DFT results

compound & symmetry & functional & result \\
\hline
Rb₂I₆BrCl & P1, triclinic & r2SCAN+rVV10 & crystal density 3.83 g/cm3; cohesive energy 2.11 eV per atom \\
MgTi₃N₄ & Pm3̄m, cubic & r2SCAN & crystal density 4.90 g/cm3; cohesive energy 6.13 eV per atom; density of states at the Fermi level 0.241 per eV per atom \\
BaBi₃ & Pm3̄m, cubic & r2SCAN & crystal density 9.31 g/cm3; signed distance to the hull of all other phases (positive above) 74 meV atom⁻¹; cohesive energy 2.75 eV per atom; density of states at the Fermi level 0.52 per eV per atom \\
Cs₂LiTbF₆ & Fm3̄m, cubic & r2SCAN & crystal density 5.30 g/cm3 \\
GaGeVO₆ & C2, monoclinic & r2SCAN & crystal density 2.99 g/cm3; signed distance to the hull of all other phases (positive above) 65 meV atom⁻¹; cohesive energy 5.25 eV per atom \\
PtGeTe & P2₁3, cubic & r2SCAN & crystal density 10.52 g/cm3; signed distance to the hull of all other phases (positive above) 29 meV atom⁻¹; cohesive energy 4.42 eV per atom \\
Mg2PdZn & Fm-3m & r2SCAN & crystal density 5.60 g/cm3; signed distance to the hull of all other phases (positive above) 54 meV atom⁻¹; cohesive energy 2.67 eV per atom; density of states at the Fermi level 0.28 per eV per atom \\
Na₂ZnTe₂ & C2/m, monoclinic & r2SCAN+rVV10 & crystal density 3.43 g/cm3; cohesive energy 2.56 eV per atom \\